Calculations on Ca on the Hf site paired with Ti on the Hf site in m-HfO2 (spin-1/2 center with charge -1 and roughly C1 symmetry) with DD-PBE0 on HSE06 geometries (remark: this charge is never the stable one) yield a net spin on all the Ca atoms of 0.01 electrons, a net spin on all the Hf atoms of -0.02 electrons, a net spin on all the O atoms of 1.04 electrons and a net spin on all the Ti atoms of -0.02 electrons.